First-principles data

- 4H-silicon carbide, Ga-O pair (Ga_Si–O_C), energetically preferred configuration in each charge state: HSE06 hybrid DFT (remark: its two charges lie on unlike sites or axes; it may have changed its form; not checked against measurements) Fermi level above EV at which the stable charge state changes between +1 and 0, with -2% biaxial strain in the (001) plane 2.682 eV